First-principles data

With r2SCAN+rVV10, we obtain for the reaction Ti-O + NH3 → Ti-NH2 + H-O of one molecule with one Ti-O bond in amorphous SrTiO3 (at one 1.78 Å bond picked as typical, with the attacked Ti bonded to 4 O, and the leaving O to 1 Ti and 3 Sr at angles of 99°, 108° and 133° to the bond, with the molecule beside it, before it reacts) (remark: a learned potential made the glass; other bonds change too) a Ti–O distance (attacked atom to leaving atom) of 1.78 Å, a distance of the molecule's nitrogen atom from the attacked titanium atom of 3.85 Å, a separation of the migrating hydrogen from the molecule-derived nitrogen of 1.02 Å and an internuclear distance r from the migrating H to the leaving-group O of 3.65 Å.